Calculations on CeCmCl5 [P2_1/m, #11] with r2SCAN+U yield an electron effective mass m* of 16.00 m_e. Calculations on Sr7Sn(BO3)6 [R-3, #148] with r2SCAN + spin-orbit coupling yield a r2SCAN gap with SOC of 4.58 eV. Calculations on TlYPuCl6 (thallium yttrium plutonium chloride) [P-31c, #163] with r2SCAN+U yield a size of the Cl NMR quadrupolar coupling C_Q of 7.27 MHz and a highest NQR transition frequency for Cl of 3.85 MHz. With DFT (r2SCAN), we obtain for Y2Pd4Pt2B (yttrium palladium platinum boride) [I4/mmm, #139] an average volume per atom of 16.2 Å^3/atom. With DFT (r2SCAN), we obtain for Co5Ni4 intermetallic [I4/mmm, #139] a R at λ = 450 nm of 63 %, a R at λ = 550 nm of 62 %, a R at λ = 633 nm of 65 % and a R at λ = 650 nm of 66 %. Calculations on Zr2RuIn [P2/m] with DFT (r2SCAN) yield an ε′(633 nm) of 1.4 and an optical dielectric constant (imaginary part, 633 nm) of 28. Calculations on Cu4PtO5 [P2/m] with DFT (r2SCAN) yield a linear pressure coefficient of E_g of 0.5 meV/GPa, a theoretical volume deformation potential of the band gap a_V of -0.08 eV, a theoretical rate of change of the minimum vertical gap with the natural logarithm of volume of -0.43 eV, a logarithmic derivative of the magnetic moment with respect to volume of 0.11 and a modulus of hydrostatic compression of 166 GPa. Calculations on Au3Sb (gold antimonide) [Pm-3m, #221] with DFT (r2SCAN) yield an average volume per atom of 19.4 Å^3/atom. With r2SCAN+U, we obtain for InCrF6 (indium chromium fluoride) [R-3, #148] a number of electrons in occupied 2p states per F atom of 5.6 and a F 2p-band center vs. VBM (occupied states) of -3.51 eV. With DFT (r2SCAN), we obtain for Pt4Ag3 intermetallic [Cm, #8] a platinum 5d density of states at the Fermi energy per eV per platinum atom of 1.12 and a silver 4d density of states at the Fermi energy per eV per silver atom of 0.094. Calculations on RhPSe [P213] with DFT (r2SCAN) yield an electron DOS mass m_de of 8.1 m_e, an effective density of states in the conduction band at 300 K of 5.8e+20 per cm³, an energy separation to the next conduction band of 0.00 eV, a m_h* of 0.41 m_e, a valence-band density-of-states effective mass of 2.2 m_e and a valence band effective density of states N_v at 300 K of 8.5e+19 per cm³. With DFT (r2SCAN), we obtain for Ta3Pd2Pt2 intermetallic [Cmmm, #65] an average atomic basin volume of tantalum from Bader analysis of 13.8 Å³, an average atomic basin volume of palladium from Bader analysis of 16.4 Å³ and an average atomic basin volume of platinum from Bader analysis of 18.9 Å³. With r2SCAN+U, we obtain for CoFeAlO4 [P41] an avg. Bader charge (Co) of 1.39 e, an avg. Bader charge (Fe) of 1.93 e, an avg. Bader charge (Al) of 2.56 e and an avg. Bader charge (O) of -1.47 e. With DFT (r2SCAN), we obtain for Sr2MgAg6 intermetallic [P-3m1, #164] a lightness (L*) of 91, a CIELAB a* of -1, a b* value of 4 and a chroma in the CIE L*a*b* colour space of 4. With DFT (r2SCAN), we obtain for TiNiCu intermetallic [I4mm, #107] a maximum ρλ over the transport axes of 19.4 ×10⁻¹⁶ Ω m². With DFT (r2SCAN), we obtain for Ti2Rh3In2 intermetallic [R-3m, #166] (remark: metallic, and in good metals electrons carry most of the heat) a ratio of bulk modulus to shear modulus of 2.39, a longitudinal sound velocity v_L of 5.12 km s⁻¹, a v_t of 2.65 km s⁻¹, an average speed of sound of 2.97 km s⁻¹, a Debye characteristic temperature of 343 K and a minimum lattice contribution to the thermal conductivity of 0.87 W m⁻¹ K⁻¹. Calculations on BaCuO2 (barium copper oxide) [P3_121, #152] with r2SCAN+U yield a V_zz at the Ba nucleus of -7.93 ×10²¹ V/m², a η of the EFG at Ba of 0.91, a size of the Ba NMR quadrupolar coupling C_Q of 45.2 MHz, a highest NQR transition frequency for Ba of 25.5 MHz, a V_zz at the Cu nucleus of 11.9 ×10²¹ V/m² and a η of the EFG at Cu of 0.52. With DFT (r2SCAN), we obtain for Zr8Ni21 [P-1] a maximum ρλ over the transport axes of 32.5 ×10⁻¹⁶ Ω m². With DFT (r2SCAN), we obtain for ordered ScAs0.2P0.8 [I4/m, #87] a bulk modulus B of 100 GPa. With r2SCAN+rVV10, we obtain for C22H24CoN4O8 [P-1, #2] a number of electrons in occupied 2p states per C atom of 2.6, a C 2p-band center vs. VBM (occupied states) of -5.77 eV, a number of electrons in occupied 2p states per O atom of 4.9 and an O 2p-band center vs. VBM (occupied states) of -5.03 eV. With DFT (r2SCAN), we obtain for La2Rh3Bi2 intermetallic [I2_13, #199] a σ_abs/V for a small spherical nanoparticle in water at λ = 400–700 nm of 15 μm²/μm³ and a σ_abs/V for a small spherical nanoparticle in water at λ = 700–1350 nm of 6.3 μm²/μm³. With r2SCAN+rVV10, we obtain for C30H44S4 [P-1, #2] a shortest C–H bond length of 1.08 Å, a NN C–C separation of 1.37 Å and a shortest C–S bond length of 1.72 Å. Calculations on Hf5Sb (hafnium antimonide) [C2/m, #12] with DFT (r2SCAN) yield a theoretical energy gap including spin-orbit interaction of 0.00 eV. With r2SCAN+rVV10, we obtain for Mg2InSb2 (magnesium indium antimonide) [P-3m1, #164] a DOS at the Fermi level of 0.32 per eV per atom. With DFT (r2SCAN), we obtain for CaHF [F-43m, #216] an average atomic basin volume of calcium from Bader analysis of 12.4 Å³, an average atomic basin volume of hydrogen from Bader analysis of 12.3 Å³ and an average atomic basin volume of fluorine from Bader analysis of 15.2 Å³. With DFT (r2SCAN), we obtain for olivine-type LiInSiO4 a V_zz at the Li nucleus of -0.065 ×10²¹ V/m², a η of the EFG at Li of 0.56, a size of the Li NMR quadrupolar coupling C_Q of 0.063 MHz, a highest NQR transition frequency for Li of 0.033 MHz, a V_zz at the In nucleus of 7.67 ×10²¹ V/m² and a η of the EFG at In of 0.56. Calculations on MnFe intermetallic [Pmmn, #59] with DFT (r2SCAN) yield a C11 of 163 GPa, a C12 of 115 GPa, a C13 of 71.5 GPa, a C22 of 254 GPa, a C23 of 15.6 GPa and a C33 of 262 GPa. Calculations on Mg2Ir3Zn [P63/mmc] with DFT (r2SCAN) yield a modulus of the Ir atomic spin moment with SO coupling of 0.00 μ_B. Calculations on C14H10Cl2N2 [P2_1/c, #14] with r2SCAN+rVV10 yield an avg. Bader charge (C) of 0.10 e, an avg. Bader charge (H) of 0.08 e, an avg. Bader charge (N) of -0.83 e and an avg. Bader charge (Cl) of -0.27 e. With hybrid DFT (HSE06), we obtain for V(SeO3)2 [P2_1/c, #14] a theoretical smallest direct band-gap energy E_g,dir of 2.33 eV. Calculations on TiIr6Zn5 intermetallic [Cmmm, #65] with DFT (r2SCAN) yield an interband ε_2 at 0.5 eV of 60, an interband ε_2 at 0.75 eV of 32, an interband ε_2 at 1 eV of 16, an interband ε_2 at 1.25 eV of 13, an interband ε_2 at 1.5 eV of 12 and an interband ε_2 at 2 eV of 15. Calculations on Mn5Si (manganese silicide) [P4/mmm, #123] with DFT (r2SCAN) yield a σ_abs/V for a small spherical nanoparticle in water at λ = 400–700 nm of 14 μm²/μm³ and a σ_abs/V for a small spherical nanoparticle in water at λ = 700–1350 nm of 5.7 μm²/μm³.